Simulation summary

With HSE06-D3(BJ)//r2SCAN+rVV10, we obtain for the reaction Cl* + H* → HCl(g) (recombinative desorption) at neighbouring atoms of two dimers in one row (Ge-Cl and Ge-H) on otherwise clean Si0.5Ge0.5(001)-(2×1) coherently strained to Si (−2.0% strain) (2.36 nm² supercell) (remark: r2SCAN+rVV10 missed its lab check on barriers; one random arrangement of the alloy; the saddle may be that of another motion) an activation barrier of 1.32 eV, a reverse barrier (from the adsorbed products) of 0.12 eV and an overall barrier (largest rise from any state to a later one, desorption included) of 1.67 eV. With r2SCAN+rVV10, we obtain for t-phase (P42/nmc) Hf0.5Zr0.5O2 with Mg dopants on 3.12% of cation sites and both compensating (1.56%) and uncompensated (3.12%) vacancies on the O sublattice (stress-free, Zr16Hf15MgO61 SQS supercell, one configuration) (remark: the tetragonal cell is distorted, and is tetragonal only on average) a volume per cation site of 33.18 Å³. Calculations on one N2 molecule in amorphous silicon oxycarbide with 9% C and no H (modelled as Si42C10O64) (at one cell's bottleneck, in a ring of 6 Si, 1 C and 5 O atoms, centred 1.73 Å from the nearest atom of the undisturbed glass, closest contact N to O 2.29 Å, at the transition state) with r2SCAN+rVV10 (remark: the glass is a bond-switching model; for the intact gas, which may also react with the glass) yield a Bader charge of the molecule of -0.06 e, a bond length in the molecule of 1.113 Å, a largest displacement of an atom of the glass of 0.69 Å and a strain energy of the glass of 1.05 eV. With r2SCAN+rVV10, we obtain for the reaction RuCp2 → C10H9Ru* + H* (by C-H scission; RuCp2 = bis(cyclopentadienyl)ruthenium) at a full inhibitor layer of trimethoxy(propyl)silane (bound by Si(nPr)(OMe)3 → SiC6H15O3* + ½ H2; 1.9 per nm²), less one molecule per cell, on bare Ru(0001) slab (surface cell area 1.57 nm²) (remark: not checked against measurements; the top may be a constrained point on the way into the layer) a transition-state energy (relative to the separated reactants) of -0.55 eV and a shift of the transition-state energy by the inhibitor (inhibited less uninhibited surface, each at its best site) of 1.53 eV. Calculations on the aqueous equilibrium [Mn(H2O)6]³⁺ + Cl⁻ ⇌ [MnCl(H2O)5]²⁺ + H2O with PBE0-D3(BJ)/SMD//B3LYP-D4 with no outer waters (remark: the same calculation in ωB97M-V/SMD missed its lab check; the method's mean absolute error on like measurements is 8.8 log units) yield a log10 of the binding constant at 25 °C of 17.4. Calculations on Ta–ligand bond scission (Ta((CH3)3CNH)(NH)* → Ta(NH)* + (CH3)3CNH*) on the N termination of ε-TaN(10-11) with rev-vdW-DF2 (remark: this method puts whole depositions too far uphill) yield a reaction energy (each species adsorbed separately) of -0.01 eV. Calculations on gaseous SbH2(iPr)⁺ (doublet, cation of: dihydrido(isopropyl)antimony) with ωB97X-D3(BJ) yield a Sb-H distance (center to ligand) of 1.682 Å, a Sb-C distance (center to ligand) of 2.160 Å, a smallest C-Sb-H angle of 108 degrees, a largest C-Sb-H angle of 110 degrees and a H-Sb-H angle of 103 degrees. Calculations on surface-bound Al(CH3CH(CH3)O)(C2H5)2 on the (110) facet of gamma-phase TiAl terminated by aluminum atoms with rev-vdW-DF2 (remark: this method missed its lab check; some starts fell apart, so it may be short-lived) yield an adsorption energy (negative if bound) of -2.04 eV and a formation energy (against Al(s), CH4(g), H2O(g) and H2(g)) of 2.17 eV. Calculations on copper impurity atoms dissolved in CoSi2 (Fm-3m, no. 225) (chemical potentials bounded by the elemental phases or spontaneous vacancy formation, competing compounds not considered) with r2SCAN (remark: not checked against measurements; a lower, disordered structure isn't counted; this route is in doubt) yield an equilibrium activation energy of diffusion as an interstitial, from its most stable site (Co-rich) of 3.01 eV and an equilibrium activation energy of diffusion as an interstitial, from its most stable site (Si-rich) of 3.76 eV. With r2SCAN-D4/SMD//B3LYP-D4, we obtain for the process CH3C(O)OOH + SiH(OH)(GeH3)(SiH3) → CH3COOH + Si(OH)2(GeH3)(SiH3) in the aqueous phase (1 M in pure H2O, no dissociation, no explicit solvent waters) (remark: checked against only a few measurements) a Gibbs energy of reaction at 25 °C of -421.8 kJ/mol. With PBE0-D3(BJ)/SMD//B3LYP-D4, we obtain for Si–C scission (cluster: Si(CH3)2(OH)-CH3, model for: low-k OSG, etchant: aq. OH⁻) (3 more waters included explicitly, 1 mol dm⁻³ etchant, proceeds directly with no adduct) (remark: this method missed its lab check) a Gibbs energy of the reactant complex relative to the separated reactants (25 °C) of 4.9 kJ/mol, a Gibbs energy of the transition state relative to the separated reactants (Si-O forms, Si-C breaks and H transfer, 25 °C) of 155.4 kJ/mol and a Gibbs energy of the product complex relative to the separated reactants (25 °C) of -84.3 kJ/mol. Calculations on BaRh2Ge2 (I4/mmm) (r2SCAN structure) with PBEsol yield a mean Fermi velocity of 5.95 ×10⁵ m/s.